Computed values

Sc2CoCuC (P4/mmm, tetragonal); DFT-r2SCAN; interband contribution to ε2 at 0.5 eV 69; interband contribution to ε2 at 0.75 eV 29; interband contribution to ε2 at 1 eV 25; interband contribution to ε2 at 1.25 eV 20; interband contribution to ε2 at 1.5 eV 14; interband contribution to ε2 at 2 eV 14
LaNiTeO6 (C2); r2SCAN+U; Curie temperature 11 K; TMF 17 K; ΘCW 17 K; magnon energy bandwidth 14 meV; magnon stiffness 29 meV Å²; exchange stiffness constant 0.10 pJ/m
CoTcCl6 (C2/m, monoclinic); r2SCAN+U+rVV10; atomic volume 24.1 Å3/atom
BaLaSe2 (R-3m, rhombohedral); r2SCAN+rVV10; Ba 5d projected DOS at the Fermi level (states/eV per Ba atom) 0.51; La 5d projected DOS at the Fermi level (states/eV per La atom) 0.89; La 4f projected DOS at the Fermi level (states/eV per La atom) 0.16; Se 4p projected DOS at the Fermi level (states/eV per Se atom) 0.053
Ca3In2Sb4 (Pnnm, orthorhombic); r2SCAN+rVV10; average Bader charge of Ca 1.42 e; average Bader charge of In 0.44 e; average Bader charge of Sb -1.28 e
monoclinic Ag2CO3; r2SCAN shifted to the HSE06 gap; principal refractive index at 589 nm (26° from a) 1.96; refractive index along the b axis at 589 nm 2.11; principal refractive index at 589 nm (axis inclined 30° to c) 2.15
V3NiP2 (Pmc2_1, orthorhombic); DFT-r2SCAN; avg. Bader vol. (V) 9.9 Å^3; avg. Bader vol. (Ni) 11.1 Å^3; avg. Bader vol. (P) 16.1 Å^3
LaAc3N4 (Cmmm, orthorhombic); DFT-r2SCAN; Ac 5f orbital occupancy per atom 0.4; DOS-weighted average of E − EF over occupied Ac 5f states -2.38 eV; N 2p orbital occupancy per atom 4.0; DOS-weighted average of E − EF over occupied N 2p states -1.50 eV